HSE06 hybrid DFT run on Si dangling bond (backed by two Si and one Ge) with added Cl near the interface of SiO2 on Si0.5Ge0.5(001) strained to Si, 0.8 Å into the Si0.5Ge0.5 from interface 2 (remark: one site in one model; shallow levels aren't counted; a lower structure may be missing) finished: charge state with the lowest formation energy at every Fermi level in the Si0.5Ge0.5 gap = 0.00 e